First-principles data

## Hf2Ni2Si3 (space group Cmcm)
r2SCAN results
spectral reflectance R(λ) at 450 nm: 47 %
spectral reflectance R(λ) at 550 nm: 53 %
spectral reflectance R(λ) at 633 nm: 54 %
spectral reflectance R(λ) at 650 nm: 54 %

## Pt7SnSi2 (space group I4/mmm)
r2SCAN results
spectral reflectance R(λ) at 450 nm: 54 %
spectral reflectance R(λ) at 550 nm: 58 %
spectral reflectance R(λ) at 633 nm: 57 %
spectral reflectance R(λ) at 650 nm: 57 %

## V3Zn (space group Cmmm)
r2SCAN results
spectral reflectance R(λ) at 450 nm: 52 %
spectral reflectance R(λ) at 550 nm: 55 %
spectral reflectance R(λ) at 633 nm: 55 %
spectral reflectance R(λ) at 650 nm: 55 %

## B2HfMn3 (space group P6/mmm)
r2SCAN results
spectral reflectance R(λ) at 450 nm: 47 %
spectral reflectance R(λ) at 550 nm: 48 %
spectral reflectance R(λ) at 633 nm: 51 %
spectral reflectance R(λ) at 650 nm: 52 %

## Au4Mg (space group I4/m)
r2SCAN results
spectral reflectance R(λ) at 450 nm: 55 %
spectral reflectance R(λ) at 550 nm: 68 %
spectral reflectance R(λ) at 633 nm: 80 %
spectral reflectance R(λ) at 650 nm: 81 %

## ScSnY (space group P4/nmm)
r2SCAN results
spectral reflectance R(λ) at 450 nm: 48 %
spectral reflectance R(λ) at 550 nm: 49 %
spectral reflectance R(λ) at 633 nm: 51 %
spectral reflectance R(λ) at 650 nm: 52 %

## Ga7Zn3 (space group C2/m)
r2SCAN results
spectral reflectance R(λ) at 450 nm: 92 %
spectral reflectance R(λ) at 550 nm: 93 %
spectral reflectance R(λ) at 633 nm: 92 %
spectral reflectance R(λ) at 650 nm: 92 %

## Ag6Al3Sr2 (space group R-3c)
r2SCAN results
spectral reflectance R(λ) at 450 nm: 51 %
spectral reflectance R(λ) at 550 nm: 64 %
spectral reflectance R(λ) at 633 nm: 65 %
spectral reflectance R(λ) at 650 nm: 65 %

## BaGa2Ge2Sr (space group P6_3/mmc)
r2SCAN results
spectral reflectance R(λ) at 450 nm: 39 %
spectral reflectance R(λ) at 550 nm: 44 %
spectral reflectance R(λ) at 633 nm: 41 %
spectral reflectance R(λ) at 650 nm: 40 %

## MgPd4Zn5 (space group P4/mmm)
r2SCAN results
spectral reflectance R(λ) at 450 nm: 53 %
spectral reflectance R(λ) at 550 nm: 68 %
spectral reflectance R(λ) at 633 nm: 73 %
spectral reflectance R(λ) at 650 nm: 75 %

## GeHf2Sb (space group R3m)
r2SCAN results
spectral reflectance R(λ) at 450 nm: 44 %
spectral reflectance R(λ) at 550 nm: 47 %
spectral reflectance R(λ) at 633 nm: 46 %
spectral reflectance R(λ) at 650 nm: 46 %

## La3In (space group I4/mmm)
r2SCAN results
spectral reflectance R(λ) at 450 nm: 66 %
spectral reflectance R(λ) at 550 nm: 65 %
spectral reflectance R(λ) at 633 nm: 67 %
spectral reflectance R(λ) at 650 nm: 67 %

## HfTa5 (space group Cmmm)
r2SCAN results
spectral reflectance R(λ) at 450 nm: 38 %
spectral reflectance R(λ) at 550 nm: 40 %
spectral reflectance R(λ) at 633 nm: 63 %
spectral reflectance R(λ) at 650 nm: 67 %

## CGaNZr3 (space group P-3m1)
r2SCAN results
spectral reflectance R(λ) at 450 nm: 50 %
spectral reflectance R(λ) at 550 nm: 55 %
spectral reflectance R(λ) at 633 nm: 53 %
spectral reflectance R(λ) at 650 nm: 53 %

## Ir5Nb (space group Cmmm)
r2SCAN results
spectral reflectance R(λ) at 450 nm: 65 %
spectral reflectance R(λ) at 550 nm: 66 %
spectral reflectance R(λ) at 633 nm: 66 %
spectral reflectance R(λ) at 650 nm: 66 %

## CaLa2Pd4Sb3 (space group P-4m2)
r2SCAN results
spectral reflectance R(λ) at 450 nm: 42 %
spectral reflectance R(λ) at 550 nm: 46 %
spectral reflectance R(λ) at 633 nm: 48 %
spectral reflectance R(λ) at 650 nm: 48 %